LDA run on Al4GaInY2 (space group P4/mmm, No. 123) (remark: doubtful: it includes the strain energy of another functional's geometry) finished: alloy formation enthalpy from the P4/mmm parent compounds YGaAl2 and YInAl2 = 2.637 meV per atom